Calculations on CsCl-type LiHg (space group Pm-3m) (r2SCAN structure) with PBEsol yield an areal ballistic conductance for transport normal to the (001) plane of 0.770 ×10¹⁵ S/m², an areal ballistic conductance for transport normal to the (110) plane of 0.818 ×10¹⁵ S/m² and an areal ballistic conductance for transport normal to the (111) plane of 0.866 ×10¹⁵ S/m².
Calculations on orthorhombic Cu<sub>2</sub>GeSe<sub>3</sub> (at the r2SCAN equilibrium geometry, lattice constants ordered a < c < b) with PBEsol (remark: it has a gap, or nearly one, in some functional, so may be no metal) yield an areal ballistic conductance for transport normal to the (111) plane of 0.0926 ×10¹⁵ S/m².
Calculations on Li<sub>4</sub>Ba<sub>3</sub>Sb<sub>4</sub> (space group #71) (structure optimized with r2SCAN, axes chosen so that c > b > a) with r2SCAN + SOC (remark: without dispersion, so weakly bound layers or chains may lie too far apart; its Fermi surface is small, so slight doping could change this greatly; it has a gap, or nearly one, in some functional, so may be no metal) yield an areal ballistic conductance for transport normal to the (111) plane of 0.0270 ×10¹⁵ S/m².
Calculations on CaRhSn2 (space group Cmcm) (r2SCAN structure, axes a < c < b) with PBEsol yield an areal ballistic conductance for transport normal to the (111) plane of 0.447 ×10¹⁵ S/m².
Calculations on Nb2SnC MAX phase (space group P63/mmc) with TASK (remark: not checked against measurements) yield an areal ballistic conductance for transport normal to the (0001) plane of 0.467 ×10¹⁵ S/m², an areal ballistic conductance for transport normal to the (10-10) plane of 0.720 ×10¹⁵ S/m², an areal ballistic conductance for transport normal to the (11-20) plane of 0.707 ×10¹⁵ S/m², an areal ballistic conductance for transport normal to the (10-11) plane of 0.713 ×10¹⁵ S/m² and a ⟨G/A⟩ in the ballistic limit, averaged over all plane normals of 0.650 ×10¹⁵ S/m².
Calculations on SrAg<sub>5</sub> (space group #191) with HSE06 (remark: not checked against measurements) yield an areal ballistic conductance for transport normal to the (0001) plane of 0.760 ×10¹⁵ S/m², an areal ballistic conductance for transport normal to the (10-10) plane of 0.534 ×10¹⁵ S/m², an areal ballistic conductance for transport normal to the (11-20) plane of 0.546 ×10¹⁵ S/m², an areal ballistic conductance for transport normal to the (10-11) plane of 0.702 ×10¹⁵ S/m² and a ⟨G/A⟩ in the ballistic limit, averaged over all plane normals of 0.635 ×10¹⁵ S/m².
With HSE06, we obtain for YCoAl<sub>2</sub> (space group #63) (at the r2SCAN equilibrium geometry, lattice constants ordered a < c < b) an areal ballistic conductance for transport normal to the (111) plane of 0.606 ×10¹⁵ S/m².
Calculations on PtBi2 (space group Pbca) (r2SCAN structure, axes a < b < c) with PBEsol (remark: without dispersion, so weakly bound layers or chains may lie too far apart) yield an areal ballistic conductance for transport normal to the (001) plane of 0.209 ×10¹⁵ S/m², an areal ballistic conductance for transport normal to the (100) plane of 0.199 ×10¹⁵ S/m², an areal ballistic conductance for transport normal to the (010) plane of 0.205 ×10¹⁵ S/m², an areal ballistic conductance for transport normal to the (110) plane of 0.195 ×10¹⁵ S/m², an areal ballistic conductance for transport normal to the (101) plane of 0.203 ×10¹⁵ S/m² and an areal ballistic conductance for transport normal to the (011) plane of 0.210 ×10¹⁵ S/m².
Calculations on MgOs<sub>3</sub>B<sub>4</sub> (space group #63) (at the r2SCAN equilibrium geometry, lattice constants ordered a < c < b) with r2SCAN yield an areal ballistic conductance for transport normal to the (111) plane of 0.447 ×10¹⁵ S/m².
With TASK, we obtain for CaNiN (space group P42/mmc) (remark: not checked against measurements) an areal ballistic conductance for transport normal to the (001) plane of 0.0594 ×10¹⁵ S/m², an areal ballistic conductance for transport normal to the (100) plane of 0.605 ×10¹⁵ S/m², an areal ballistic conductance for transport normal to the (110) plane of 0.748 ×10¹⁵ S/m², an areal ballistic conductance for transport normal to the (101) plane of 0.542 ×10¹⁵ S/m², an areal ballistic conductance for transport normal to the (111) plane of 0.706 ×10¹⁵ S/m² and a ⟨G/A⟩ in the ballistic limit, averaged over all plane normals of 0.543 ×10¹⁵ S/m².
Calculations on BaCdGe (space group #194) (structure optimized with r2SCAN) with r2SCAN + SOC (remark: its Fermi surface is small, so slight doping could change this greatly) yield an areal ballistic conductance for transport normal to the (0001) plane of 0.0220 ×10¹⁵ S/m², an areal ballistic conductance for transport normal to the (10-10) plane of 0.0410 ×10¹⁵ S/m², an areal ballistic conductance for transport normal to the (11-20) plane of 0.0413 ×10¹⁵ S/m² and an areal ballistic conductance for transport normal to the (10-11) plane of 0.0389 ×10¹⁵ S/m².
Calculations on Pd5GaAs (space group P4/mmm) (r2SCAN structure) with LAK yield an areal ballistic conductance for transport normal to the (001) plane of 0.244 ×10¹⁵ S/m², an areal ballistic conductance for transport normal to the (100) plane of 0.206 ×10¹⁵ S/m², an areal ballistic conductance for transport normal to the (110) plane of 0.214 ×10¹⁵ S/m², an areal ballistic conductance for transport normal to the (101) plane of 0.215 ×10¹⁵ S/m² and an areal ballistic conductance for transport normal to the (111) plane of 0.213 ×10¹⁵ S/m².